- the reaction SiI3OCH(CH2N(CH3)2)(CH3)* → dmap* + SiI3* on Si-terminated NiSi2(111), dmap: 1-dimethylamino-2-propoxide: RPBE//rev-vdW-DF2 (remark: only an estimate, as no saddle converged; the reactant is unbound in this method, so this means little) E_a from the adsorbed reactant 0.54 eV
- H-containing amorphous SiBCN (8 at.% H, simulated as Si₂₈B₂₄N₅₄C₈H₁₀), reaction B-C + HF → B-F + H-C of one molecule with one B-C bond, minimum from a search over such bonds: PBE0-D3(BJ) on r2SCAN+rVV10 geometries (remark: barely checked against measurements; the glass is a bond-switching model; this glass's gap and easiest reactions may be those of defects; probably about 0.2 eV too low, to judge by coupled cluster on molecules; the molecule may have easier ways to react) E_TS (vs. free gas + empty glass) 0.22 eV
- substitutional Sn on the Si site 3.5 Å below the Ni-terminated δ-Ni₂Si(100) surface, unit cell with b < a < c: rev-vdW-DF2 (remark: this method missed its lab check on pure metals; the clean slab may be magnetic) E_sub (Sn replacing Si, solid α-Sn and solid Si references) 1.66 eV
- metal-insulator-metal structure with Pt(111) electrodes and an amorphous ZrO₂ dielectric, Zr atom (bonded to 5 O at 2.04 to 2.15 Å and 2 Pt at 2.83 to 3.41 Å; 2.5 Å into the amorphous ZrO2 from the electrode's outer plane) in a stack: PBEsol ΔSCF on r2SCAN geometries (remark: atoms' shifts narrowly missed their lab check; one small model of the interface; the shift's zero is unsure by a few tenths of an eV) Zr 3d BE shift (reference: mean peak position in amorphous ZrO₂, 3–5.5 Å from the metal) -0.46 eV, initial-state contribution to the Zr 3d core-level shift relative to the mean line in the amorphous ZrO₂ at 3 to 5.5 Å from the metal -0.11 eV, final-state (relaxation) component of the Zr 3d chemical shift referenced to the mean peak position in amorphous ZrO₂ at 3 to 5.5 Å from the metal -0.35 eV
- clean (2×1)-reconstructed Si₀.₅Ge₀.₅(001) under −2.0% epitaxial strain, matched to Si, reaction BH3(g) → BH2* + H* (dissociative adsorption) at the two atoms of one dimer (bare Si and bare Si), slab model with a 2.36 nm² lateral cell: RPBE//r2SCAN+rVV10 (remark: not checked against measurements; one random arrangement of the alloy) ΔE_ads before reaction (negative if bound) -1.55 eV, E_rxn (product vs. separated reactants) -1.49 eV
- gas-phase TaF₅(NH₃) fragmentation yielding TaF₅ and NH₃: B2GP-PLYP-D3(BJ)//ωB97X-D3(BJ) (remark: not checked against measurements) energy required to break the bond at T = 0 K 1.36 eV
- GaN, N on the Ga site, charge +3, spin 1/2, about Cs symmetry, nucleus: N with 3 Ga at 1.92 to 1.95 Å, with the most spin: DFT-HSE06 l = 1 component of the spin population in the atom's PAW sphere 0.546 electrons
- InAs, substitutional Zr impurity at the In site: DD-RSH-CAM (remark: this method missed its lab check) maximum stable charge state 1 e, lowest stable defect charge state 0.00 e